Within r²SCAN+rVV10, MeOH adsorbed on β-Si3N4(0001) with 6.0 Cl and 6.0 NH per nm² (coverage 0.67 per nm², intact) is found to have a minimum non-bonding separation of adsorbate H from surface Cl of 2.74 angstrom, a largest change in d(C–H) from the free to the adsorbed molecule of 0.007 angstrom, a largest change in d(O–H) from the free to the adsorbed molecule of 0.002 angstrom and a largest change in d(C–O) from the free to the adsorbed molecule of 0.001 angstrom.